Simulation summary

a-InGaZnO4 containing one excess H2O as molecular water or two hydroxyls, at a site beside a void where it rests at charge 0 as two hydroxyls, with O bonded to Ga at 1.96 Å, Zn at 2.12 Å, In at 2.40 Å, and O bonded to Ga at 1.98 Å, Zn at 1.99 Å
functional: DD-PBE0
remark: a learned potential made the glass; not checked against measurements, and a related check on crystals missed; one site in one model
energy as two hydroxyls less that as the whole molecule: -0.47 eV

one absorbed water molecule (undissociated or split into a hydroxyl pair) in an amorphous oxide with cation ratio In:Ga:Zn = 4:1:1, at a site beside a void where it rests at charge 0 as two hydroxyls, with O bonded to In at 2.25 Å, In at 2.28 Å, In at 2.46 Å, and O bonded to In at 2.30 Å, In at 2.36 Å, In at 2.43 Å, In at 2.55 Å
functional: HSE06
remark: a learned potential made the glass; not checked against measurements, and a related check on crystals missed; one site in one model
energy as two hydroxyls less that as the whole molecule: -1.10 eV

one added water molecule (whole or as two hydroxyls) in amorphous In-Ga-Zn oxide (In:Ga:Zn = 1:1:2), at a site beside a void where it rests at charge 0 as two hydroxyls, with O bonded to Zn at 1.92 Å, Zn at 2.08 Å, In at 2.35 Å, and O bonded to Ga at 1.83 Å, Zn at 1.97 Å
functional: HSE06 (relaxed in HSE06)
remark: a learned potential made the glass; not checked against measurements, and a related check on crystals missed; one site in one model
energy as two hydroxyls less that as the whole molecule: -0.94 eV

one added water molecule (whole or as two hydroxyls) in amorphous In-Zn oxide (In:Zn = 5:1), at a site beside a void where it rests at charge 0 as two hydroxyls, with O bonded to In at 2.12 Å, In at 2.12 Å, In at 2.19 Å, and O bonded to Zn at 2.13 Å, Zn at 2.15 Å, In at 2.16 Å
functional: HSE06 (relaxed in HSE06)
remark: a learned potential made the glass; not checked against measurements, and a related check on crystals missed; one site in one model
energy as two hydroxyls less that as the whole molecule: -0.50 eV

one added water molecule (whole or as two hydroxyls) in amorphous In-Ga oxide (In:Ga = 1:2), at a site beside a void where it rests at charge 0 as two hydroxyls, with O bonded to Ga at 1.85 Å, Ga at 1.87 Å, and O bonded to In at 2.18 Å, In at 2.22 Å, Ga at 2.25 Å
functional: DD-PBE0
remark: a learned potential made the glass; not checked against measurements, and a related check on crystals missed; one site in one model
energy as two hydroxyls less that as the whole molecule: -0.45 eV

one added water molecule (whole or as two hydroxyls) in amorphous In-Ga oxide (In:Ga = 2:1), at a site beside a void where it rests at charge 0 as two hydroxyls, with O bonded to Ga at 1.91 Å, In at 2.25 Å, and O bonded to In at 2.09 Å, In at 2.13 Å
functional: HISS
remark: a learned potential made the glass; not checked against measurements, and a related check on crystals missed; one site in one model
energy as two hydroxyls less that as the whole molecule: -0.85 eV

one added water molecule (whole or as two hydroxyls) in amorphous In-Ga-Zn oxide (In:Ga:Zn = 10:1:1), at a site beside a void where it rests at charge 0 as two hydroxyls, with O bonded to In at 2.26 Å, In at 2.32 Å, In at 2.33 Å, and O bonded to In at 2.15 Å, In at 2.18 Å
functional: HSE06 (relaxed in HSE06)
remark: a learned potential made the glass; not checked against measurements, and a related check on crystals missed; one site in one model
energy as two hydroxyls less that as the whole molecule: -0.80 eV

one added water molecule (whole or as two hydroxyls) in amorphous Ga-Zn oxide (Ga:Zn = 1:5), at a site beside a void where it rests at charge 0 as two hydroxyls, with O bonded to Zn at 2.02 Å, Zn at 2.03 Å, Zn at 2.22 Å, and O bonded to Zn at 1.99 Å, Zn at 2.03 Å, Zn at 2.08 Å
functional: HISS
remark: a learned potential made the glass; not checked against measurements, and a related check on crystals missed; one site in one model; includes a lasting rearrangement of the glass
energy as two hydroxyls less that as the whole molecule: -0.99 eV

one added water molecule (whole or as two hydroxyls) in amorphous In-Ga-Zn oxide (In:Ga:Zn = 1:1:4), at a site beside a void where it rests at charge 0 as two hydroxyls, with O bonded to Zn at 1.97 Å, Zn at 1.98 Å, Zn at 2.00 Å, and O bonded to Zn at 1.88 Å, Zn at 2.10 Å, Ga at 2.14 Å
functional: HISS
remark: a learned potential made the glass; not checked against measurements, and a related check on crystals missed; one site in one model; includes a lasting rearrangement of the glass
energy as two hydroxyls less that as the whole molecule: -0.32 eV